Calculated properties

We ran r²SCAN on HSE06 geometries on the Cl(O)–O(i) pair in monoclinic zirconia [No. 14] (charge -2, spin 1/2, on the O site with 3 Zr at a mean 2.09 Å, about C1 symmetry, nucleus: Zr with 7 O at 2.05 to 2.28 Å, 5.63 Å from the atom with the most spin) (remark: hardly checked against measurements for such a metal; the orbital term is left out, and may be large; the isotropic part lacks core polarization; in a test radical the isotropic part was over 25% off the all-electron value) and found that its axial ⁹¹Zr hyperfine coupling b (A∥ = a + 2b) is 0.29 MHz.
When the Y(Hf) defect in ordered Hf0.5Zr0.5O2 [No. 7] (polar orthorhombic phase, Hf and Zr in alternate (001) planes, charge 0, spin 1/2, about C1 symmetry, nucleus: Zr with 7 O at 2.03 to 2.29 Å, 2.29 Å from the atom with the most spin) is calculated with r²SCAN on HSE06 geometries (remark: a lower, rearranged state exists; the defect's images may have set the spin's place; the isotropic part lacks core polarization; in a test radical the isotropic part was over 25% off the all-electron value), the axial ⁹¹Zr hyperfine coupling b (A∥ = a + 2b) is -0.64 MHz.